At the HSE06 level, Co on Ge's site in diamond-cubic Ge (Fd-3m) (neutral, 1 unpaired electron) (remark: from a small supercell, whose images affect the defect strongly) shows a minimum principal value of the onsite force-constant tensor Φii of the cobalt atom of 9.1 eV/Å², an on-site force constant of Co along the intermediate principal axis of 9.1 eV/Å² and an on-site spring constant k_max of cobalt in the direction of greatest stiffness of 11.2 eV/Å².